DFT results

Bi4Se4I3Br (space group Pm) by r2SCAN → average nearest-neighbor distance around I (CN = 2) 3.229 Å, average nearest-neighbor distance around Br (CN = 2) 3.050 Å